| compound | theory | remark | ΔE for moving the solute from its most stable bulk Ag site to the segregation site (negative = downhill) [eV] |
|---|---|---|---|
| diffusion of selenium atoms along the Σ9 coincidence-site-lattice symmetric tilt boundary (221)[1-10] in fcc silver | GGA-PBEsol | the same calculation in r2SCAN missed its lab check | -0.36 |